DFT results

Within PBEsol on r²SCAN geometries, tin in place of an zirconium atom in amorphous ZrB₂ (avg. over sites) (remark: not checked against measurements; a learned potential made the glass; some hops end in hardly any well; some hops differ from the host atom's; sites were chosen for an easy hop of the host's atom) is found to have a vacancy-mechanism activation energy referenced to Zr self-diffusion, ΔEm − Eb with Eb positive for attraction of -1.15 eV.
Ge on Zr's site in amorphous ZrB2 (mean over sites) was studied in PBEsol on r²SCAN geometries (remark: not checked against measurements; a learned potential made the glass; some hops end in hardly any well; some hops differ from the host atom's; only 2 sites gave a value; sites were chosen for an easy hop of the host's atom), where its vacancy-mechanism activation energy referenced to Zr self-diffusion, ΔEm − Eb with Eb positive for attraction equals -1.05 eV.
titanium in place of an zirconium atom in amorphous Cu₅₀Zr₅₀ (avg. over sites) was studied in RPBE on r²SCAN geometries (remark: the same calculation in r2SCAN missed its lab check; a learned potential made the glass; the electronic state varies in some hops; only 1 site gave a value; sites were chosen for an easy hop of the host's atom), where its vacancy-mechanism activation energy referenced to Zr self-diffusion, ΔEm − Eb with Eb positive for attraction equals 0.39 eV.